monoclinic Ga₂O₃, P at the O position (P(O)), q = +1, 3-coordinate O site, point group Cs
functional: RPBE at r²SCAN's lattice
length of the defect's P-O bond: 1.761 Å